{"formula": "Ge1 Nd1 Si1", "sg": "Imma, orthorhombic", "xc": "r2SCAN meta-GGA", "width of the hyperbolic range of photon energy [eV]": 0.00, "chroma C*": 4, "lightness L*": 81, "redness a*": 1, "yellowness b*": 4, "least plasma energy over polarisations [eV]": 3.99}
{"formula": "Ag1 P1 S1", "sg": "Pnma, orthorhombic", "xc": "r2SCAN meta-GGA", "computed band gap [eV]": 0.4}
{"formula": "O5 Y2 Zr1", "sg": "Pnma, orthorhombic", "xc": "HSEsol", "computed band gap [eV]": 4.7}
{"formula": "Ba6NpO8", "sg": "Fm-3m", "xc": "HSE06 hybrid DFT", "computed band gap [eV]": 2.5}